DFT results

## CsPt2S3 (space group R-3m)
GLLB-SC results
calculated GLLB-SC band gap: 2.21 eV